Compound; Space group; Case; Method; Remark; E_surf [J/m²]
HfTaO3N; Amm2; (010) surface; r²SCAN; -; 1.27
Al5AsP4; Cmc21; (100) surface; r²SCAN+rVV10; -; 1.01
BaRh2SnO6; Cmcm; (001) surface; r²SCAN; may be polar; 1.37
Cu2Be7SnTe10; P-421m; (105) surface; r²SCAN; -; 0.37
Ge2SeS; Pmc21; (012) surface; r²SCAN; -; 0.23
Fe2Ni; P-3m1; (21-30) surface; r²SCAN; -; 2.39
Li6Cd5SnSb4; P1; (01-1) surface; r²SCAN+rVV10; -; 0.52
Co3Ni4CuSi16; R-3m; (0001) surface, ISPIN = 1; r²SCAN; -; 1.28
Ge4Se3S; P-1; (001) surface; r²SCAN+rVV10; -; 0.25
ZnAl2Te4 (zinc aluminum telluride); I-42m; (103) surface; r²SCAN; -; 0.36
Mo7Re4RuAl2; P4/mmm; (107) surface; r²SCAN; -; 2.89
RePt2; P-3m1; (0001) surface; LDA; -; 1.94
YAlSe2S; Pnma; (010) surface; r²SCAN+rVV10; -; 0.79
MnCu3; P4/mmm; (110) surface; r²SCAN; -; 1.61
LaAcO2Te; P3m1; (11-20) surface; r²SCAN+rVV10; -; 0.74
LiGa2; Cmmm; (511) surface; r²SCAN; -; 0.57